First-principles data

rutile cell of 8 TiO2 formula units with 2 Ti replaced with Pb and 2 O atoms removed, most stable configuration found, fully relaxed cell, monoclinic Cm, parent rutile axes with a ≤ b, monodomain, constant strain, T = 0 K by GGA-PBEsol (remark: the same calculation in r2SCAN+rVV10 missed its lab check; the rutile cell is probably only metastable; the rutile cell is partly reconstructed; the cell is polar, so this may be a frozen ferroelectric's response; undoped rutile TiO2 comes out much too soft) => mean zero-frequency dielectric permittivity ε(0) 56.0, εa(0) 63.4, zero-frequency dielectric constant for E ∥ b 63.4, total (ionic + electronic) dielectric constant in the c direction 41.4
polar orthorhombic Hf0.5Zr0.5O2 (No. 29) with 3.12% of the anions replaced by N and 1.56% of the O sites vacant to balance charge, (001) film, +2% biaxial strain, one Hf16Zr16O61N2 SQS by r2SCAN meta-GGA (remark: not checked against measurements) => one third of the trace of the static dielectric tensor at fixed strain 26.0, static dielectric constant perpendicular to the film plane at constant strain 26.9, mean electronic dielectric constant 4.93, static dielectric constant along the long a axis at fixed strain 21.9, εb at fixed strain (static) 29.0, clamped static relative permittivity along the polar axis c 26.9